DFT results

Task: estimate the r2SCAN result for manganese iron silicide (Mn2FeSi) (F-43m, cubic) (remark: not the ground state; doubtful: the run may have ended in a false, metastable or unconverged electronic or spin state).
Answer: V/N 12.0 Å^3/atom

Q: What does r2SCAN give for magnesium aluminum selenide (MgAl2Se4) (I-42m, tetragonal)?
A: The V/N is 25.2 Å^3/atom.

Q: What does SevenNet-l3i5 (machine-learned potential) give for lithium indium oxide (Li5InO4) (P2/m, monoclinic)?
A: The V/N is 9.5 Å^3/atom.

Q: What does Tersoff (force field) give for Si3C (R3m) (at 10 GPa)?
A: The V/N is 13.6 Å^3/atom.

Q: What does r2SCAN give for YCo intermetallic (P2_1/m, monoclinic)?
A: The V/N is 20.1 Å^3/atom.

Task: estimate the r2SCAN result for Ni2Ge (P63/mmc) (+1% biaxial strain in the (0001) plane).
Answer: V/N 11.7 Å^3/atom

Q: What does r²SCAN+SOC give for strontium calcium cadmium selenide (SrCa4CdSe6) (C2/m, monoclinic) (-2.4% biaxial strain parallel to (010))?
A: The V/N is 25.6 Å^3/atom.

Q: What does PBEsol give for SrCuSi (P63/mmc)?
A: The V/N is 22.0 Å^3/atom.

Q: What does r²SCAN+SOC give for titanium tungsten silicide (TiWSi4) (F222, orthorhombic)?
A: The V/N is 13.7 Å^3/atom.

Task: estimate the PBEsol result for ScLaPt2Al2 (P-3m1) (at 8 GPa).
Answer: V/N 18.3 Å^3/atom

Q: What does PET-OMAD-S (machine-learned potential) give for Sn3Cd3S2Se4 (P-3m1, trigonal)?
A: The V/N is 23.3 Å^3/atom.

Task: estimate the PET-OMat-S (machine-learned potential) result for In3BPSb3 (R3m, rhombohedral).
Answer: V/N 29.2 Å^3/atom